{"compound": "amorphous In-Ga-Zn oxide (In:Ga:Zn = 4:2:3)", "system": "In atom (bonded to 6 O; 3.13 Å from the defect) at interstitial H (charge -1; as a hydroxyl; nearest metals Zn at 2.3 Å, Zn at 2.3 Å, Zn at 2.5 Å, In at 2.7 Å and In at 3.1 Å)", "method": "HSE06 on r2SCAN geometries", "remark": "such values missed their lab check, which had only other elements; a learned potential made the glass; it may ionize in a larger cell; metals trap two of the electrons, and in HSE06 such forms are almost never as stable as charge +1", "quadrupole coupling C_Q of ¹¹⁵In [MHz]": 224}
{"compound": "the gas-phase dissociative electron attachment e⁻ + SiMe3(iBu) → SiMe3 + iBu⁻", "method": "PBE0-D3(BJ)//ωB97X-D3(BJ)", "remark": "not checked against measurements", "thermochemical threshold energy at 0 K [eV]": 3.67}
{"compound": "bare Pt(111) surface", "system": "ordered monolayer of the thiol C11H24S (R-SH → RS* + ½ H2, R = undecyl), packing density 5 molecules/nm², 1 per supercell", "method": "rev-vdW-DF2", "remark": "this kind of calculation missed its lab check", "monolayer thickness (from the uncoated surface's top atom to the molecules', not counting H) [Å]": 14.0}
{"compound": "hydrogen-passivated Si(100)-2×1 surface with a single H on every dimer atom", "system": "O atom (in C3CoNO4; bonded to N, and to Si of the surface) of reacted Co(CO)3(NO) (inserted into a surface Si-Si bond), adsorbate coverage of 0.85 per nm²", "method": "HSE06 ΔSCF on r2SCAN+rVV10 geometries", "remark": "its lab check passed, but had no case like this; other products may be lower; less sure, as electrons probably drifted into a level that the hole pulls down", "core-level O 1s binding energy (from the vacuum level of the adsorbate-free surface, calibrated to one measured line) [eV]": 536.41}
{"compound": "clean (001)-oriented C54 TiSi2 surface", "system": "Cl atom (bonded to Hf) of intact adsorbed HfCl4, adsorbate coverage of 0.64 per nm²", "method": "r2SCAN on r2SCAN+rVV10 geometries", "remark": "the thin slab distorts; the surface is metastable, as it has a lower form; partly dissociated, with a bond stretched by over 18%", "Bader charge of Cl (ground state) [e]": -0.66, "Bader charge of Cl (with the core hole, counting its charge) [e]": 0.02, "adsorbate's gain of Bader electrons with the core hole (which overstates the charge transfer)": 0.60}
{"compound": "the second transition state in the aqueous cleavage of the Si-N bond of Si(NH2)F2-N(SiH3)2 (a cluster model of silicon nitride) by HF", "system": "3 further explicit waters, etchant at 1 mol/L, associative path; at this point: Si-O forms", "method": "ωB97M-V/SMD//B3LYP-D4", "Si-N Wiberg bond order (bond to the leaving group)": 0.72, "intrinsic atomic orbital charge on the central Si [e]": 1.94, "intrinsic atomic orbital charge on the leaving N [e]": -1.34, "Si-O Wiberg bond order (forming bond)": 0.07}
{"compound": "Ni(CH3N(CH3)CH2C(CH3)O)(ads) on NiSi2(111) with outermost Si layer", "method": "r2SCAN+rVV10//rev-vdW-DF2", "remark": "the same calculation in rev-vdW-DF2 missed its lab check", "formation energy (against Ni(s), CH4(g), H2O(g), NH3(g) and H2(g)) [eV]": 3.67}
{"compound": "amorphous SiN:H containing 20 at.% hydrogen (modeled as Si44N62H26)", "system": "one Ar atom", "method": "rev-vdW-DF2 on r2SCAN+rVV10 geometries", "remark": "not checked against measurements; the glass is a bond-switching model", "barrier to permeation (highest point of the easiest path through the glass, relative to the free gas, median over 5 cells) [eV]": 3.11, "barrier to diffusion (highest point of the easiest path through the glass, relative to the lowest site, median over 5 cells) [eV]": 2.58}
{"compound": "a-Al2O3 (7.2 OH/nm²)", "system": "reaction [C6H6N]* + Ru(tmm)(CO)3 → [C6H6N]Ru(tmm)(CO)2* + CO (Ru(tmm)(CO)3 = tricarbonyl(trimethylenemethane)ruthenium) at a full inhibitor layer of aniline (bound by aniline + OH* → C6H6N* + H2O; 4.5 per nm²), less one molecule per cell,, lateral cell area: 1.11 nm²", "method": "rev-vdW-DF2//r2SCAN+rVV10", "remark": "not checked against measurements; one patch of a glass that a learned potential made; the slab has a lower form", "reaction energy (from the separated reactants to the adsorbed products) [eV]": 1.14, "reaction energy (from the separated reactants to the separated products) [eV]": 1.26}
{"compound": "wurtzite-type ZnO with lithium substituted on 8.33% and indium on 8.33% of the cation sites", "system": "zero pressure, one Zn40Li4In4O48 SQS", "method": "r2SCAN+rVV10", "density [g/cm³]": 5.639, "effective polar phonon frequency (perpendicular to c) [cm-1]": 389, "effective polar phonon frequency (along c) [cm-1]": 339}
{"compound": "clean (110)-oriented RuAl surface", "system": "C atom (bonded to 3 H and N; one of 2 alike) of intact adsorbed SiMe3(NMe2), adsorbate coverage of 1.00 per nm²", "method": "RPBE ΔSCF on r2SCAN+rVV10 geometries", "remark": "its lab check passed, but had no case like this", "core-level C 1s binding energy (from the Fermi level, calibrated to one measured line) [eV]": 285.67}
{"compound": "polar orthorhombic (Pca21) HfO2 with Sr on 3.12% of the cation sites and compensating vacancies on 1.56% of the O sites", "system": "(111) film, +1% biaxial strain, one Hf31SrO63 SQS", "method": "DFT-r2SCAN", "remark": "not checked against measurements", "mean static permittivity (at fixed strain)": 22.8, "static permittivity normal to the film (at fixed strain)": 22.2, "mean optical permittivity": 4.65, "static permittivity along the long axis a (at fixed strain)": 20.2, "static permittivity along b (at fixed strain)": 24.3, "static permittivity along the polar axis c (at fixed strain)": 24.0}
{"compound": "interstitial-type H defect near the interface of an orthorhombic Hf0.5Zr0.5O2(100) layer on non-crystalline Al2O3", "system": "2.5 Å into the amorphous Al2O3 from interface 2, bonded to 1 O at charge +1, bonded to 2 Al at charge -1, Fermi level at the VBM of orthorhombic Hf0.5Zr0.5O2, against H2 molecules", "method": "DFT-r2SCAN", "remark": "one site in one model; not checked against measurements", "formation energy (charge +1) [eV]": -2.49, "formation energy (charge 0) [eV]": 2.60, "formation energy (charge -1) [eV]": 3.67}
{"compound": "amorphous Si3N4 with 4.3×10¹⁴ cm⁻² NH2 and 4.3×10¹⁴ cm⁻² NH", "system": "reaction N-H* + HfCl4 → N-HfCl3* + HCl at a full inhibitor layer of CF3COOH (bound by CF3COOH + NH2* → C2O2F3* + NH3; 3.4 per nm²), less one molecule per cell,, lateral cell area: 1.16 nm²", "method": "r2SCAN+rVV10", "remark": "not checked against measurements; its edge-sharing tetrahedra may be unusually reactive; one patch of a glass that a learned potential made; the slab has a lower form", "transition-state energy (relative to the separated reactants) [eV]": -0.14, "activation barrier (from the adsorbed state) [eV]": 0.89, "shift of the transition-state energy by the inhibitor (inhibited less uninhibited surface, each at its best site) [eV]": 1.15, "reaction energy (from the separated reactants to the adsorbed products) [eV]": -0.35, "reaction energy (from the separated reactants to the separated products) [eV]": 0.05}
{"compound": "gas-phase ligand exchange Al(CH3CH(CH3)O)(CH3)2 + BH3 → AlH(CH3)2 + BH2OCH(CH3)2", "method": "r2SCAN-D4//ωB97X-D3(BJ)", "remark": "not checked against measurements", "reaction enthalpy at 298 K [kJ/mol]": -14.8}
{"compound": "amorphous InGaZnO4 (cooled at 3 K/ps)", "system": "O atom (bonded to 2 Ga and 1 Zn; 3.57 Å from the defect) at interstitial H (charge +1; as a hydroxyl; nearest metals Zn at 2.4 Å, Zn at 2.5 Å, In at 2.6 Å, Ga at 2.9 Å and In at 3.0 Å)", "method": "DFT-r2SCAN", "remark": "not checked against measurements; a learned potential made the glass; includes a lasting rearrangement of the glass; without the cell's charged background, about 0.2 eV higher per unit of positive charge; with the core hole its sign may differ", "initial-state O 1s binding-energy shift (relative to its element's mean in the defect-free film) [eV]": 0.39, "initial-state O 1s binding-energy shift (relative to the same atom without the defect) [eV]": 0.22}